When BaBeO2 [I4/mcm] is calculated with r2SCAN+rVV10, the magnetic moment is 0.00 μB/atom.
We ran PBE on LaB2C2 [I4/mcm, tetragonal] and found that its magnetic moment is 0.00 μB/atom.
When LiWN2Cl4 [I-4, tetragonal] is calculated with r2SCAN+U+rVV10, the magnetic moment is 0.38 μB/atom.
When edgarbaileyite (Hg6Si2O7) is calculated with PBE, the magnetic moment is 0.00 μB/atom.
When Mg9Tl2Pb2 [P4/mmm, tetragonal] is calculated with r²SCAN, the magnetic moment is 0.00 μB/atom.
When NbMoF8 [Cmmm, orthorhombic] is calculated with r2SCAN+U, the magnetic moment is 0.00 μB/atom.
We ran r2SCAN+rVV10 on InC3Te [P-6m2, hexagonal] and found that its magnetic moment is 0.00 μB/atom.
When Hf2WO7 [C2] is calculated with PBE, the magnetic moment is 0.00 μB/atom.
We ran r2SCAN+rVV10 on Cs2NaSmCl6 [Fm-3m] (remark: 4f moments left out) and found that its magnetic moment is 0.00 μB/atom.
When Rb2ThCl6 [P-3m1] is calculated with r2SCAN0, the magnetic moment is 0.00 μB/atom.
We ran r2SCAN+rVV10 on PbTaS3 [Pma2, orthorhombic] (remark: the magnetic order is undecided) and found that its magnetic moment is 0.01 μB/atom.
We ran r²SCAN on LuIrBe [P4/nmm, tetragonal] and found that its magnetic moment is 0.00 μB/atom.